We ran DFT-r2SCAN on Ga₅Cu₃La₂ (No. 72) and found that its 5d-projected local density of states at the Fermi level per eV per lanthanum atom is 0.76, its 4f-projected local density of states at the Fermi level per eV per lanthanum atom is 0.075, its 3d-projected local density of states at the Fermi level per eV per copper atom is 0.12, its 4s-projected local density of states at the Fermi level per eV per gallium atom is 0.032 and its 4p-projected local density of states at the Fermi level per eV per gallium atom is 0.31.